Calculated properties

Ni3InSn2 (P6/mmm, hexagonal), (0001) biaxial strain, ε = -1.5% by SG4 -> density of states within about 0.2 eV of the Fermi energy 0.379 states/eV per atom, strain energy per atom 6.834 meV per atom, avg. in-plane stress (+ = tension) -4.378 GPa
ordered Ba2Sn0.5Si0.5S4 (Pm, monoclinic) by r2SCAN+rVV10 -> E_form -1.87 eV atom⁻¹